[r2SCAN+rVV10 shifted to the HSE06 gap] AgSnH2F8 in P-1: RI at 589 nm (vibration direction 53° from a) = 1.45, RI at 589 nm (vibration direction 38° from a) = 1.57, principal index of refraction at λ = 589 nm with vibration direction 32° from c = 1.67
[r2SCAN+rVV10 shifted to the HSE06 gap] ZrGeTe3Se in Cmc2_1, orthorhombic: long-wavelength limit of the optical refractive index n_∞ = 3.50, electronic contribution to the dielectric constant = 12.3, real part of the complex refractive index at 589 nm = 3.81, long-wavelength birefringence = 0.387, birefringence at 589 nm = 0.673, energy at which direct absorption first reaches 1 per micrometre = 1.14 eV